Calculated properties

TiTaMo2 (space group F-43m) by vdW-DF2 (remark: doubtful: it includes the strain energy of another functional's geometry) -> heat of formation 0.0 eV atom⁻¹
BaSrCa3O5 (space group Cm) by DFT (r2SCAN) -> average high-frequency dielectric constant 3.649, n∞ (orientational average) 1.910
Cd3STe2 (space group Cm) by DFT (PBEsol) -> cell volume per atom 31 Å³ per atom
ZrTaAlC (space group Cm) by DFT (r2SCAN) -> electronic density of states near the Fermi level (within about 0.4 eV) 0.329 states/eV per atom, maximum zone-centre phonon frequency ω_max of the modelled cell 652.4 1/cm, ΔH_mix relative to Zr2AlC (R3m) and Ta2AlC (R3m) 4.407 meV/atom
CuAl4 (space group R-3m) by SevenNet-l3i5 (machine-learned potential) -> lowest optical-branch frequency at the BZ center (negative for an imaginary mode) 74.86 1/cm
BeOsSi (space group I4mm) by DFT (r2SCAN) -> electron effective mass m* 0.52 mₑ
Sr2SnO4 (space group Cmce), (100)-plane biaxial strain: -2% by hybrid DFT (HSE06) -> a-axis lattice constant 5.809 Å, b-axis length 12.22 Å, lattice constant c 5.699 Å, calculated density 5.875 g/cm3, mean NN distance 2.122 Å, shortest O–X distance (X in the first shell) 2.025 Å
SrMgBiH (space group P4/nmm) by DFT (LDA) (remark: doubtful: it includes the strain energy of another functional's geometry) -> heat of formation -0.7 eV atom⁻¹
MgY2Li (space group P4mm) by DFT (r2SCAN) -> cell volume per atom 27 Å³ per atom
orthorhombic GeS (space group Pnma), under uniaxial strain of +1.6% in the [001] direction, other dimensions fixed by DFT (LDA) (remark: doubtful: it relaxed to a cell whose proportions differ from the given one's by over 8%) -> lowest optical-branch frequency at the BZ center (negative for an imaginary mode) 54.40 1/cm
Ba3Lu2O7 (space group I4/mmm), +2% (110) biaxial strain, out-of-plane dimension fixed by DFT (PBEsol) -> lowest optical-branch frequency at the BZ center (negative for an imaginary mode) 24.57 1/cm
wurtzite SiGe (space group P63mc), at 1 GPa by rSCAN -> cell volume per atom 21 Å³ per atom
HgZn3SeTe3 (space group Pmm2), +1.12% [100]/[010] shear strain by DFT (LDA) -> ΔE vs. the undeformed cell 0.161 meV/atom, shear stress σs 0.166 GPa
CdZn3O4 (space group Amm2) by DFT (r2SCAN) -> harmonic average of the effective mass of holes over crystal directions 0.412 mₑ
Ni3PdIn8 (space group Pm-3m) by DFT (r2SCAN) -> calculated density 8.268 g/cm3, mean NN distance 2.685 Å, a-axis lattice constant 6.225 Å, average distance from Pd to its 8 nearest neighbors 2.745 Å, average distance from Ni to its 8 nearest neighbors 2.679 Å
Mg4STe3 (space group Pmm2) by DFT (PBEsol) -> cell volume per atom 30 Å³ per atom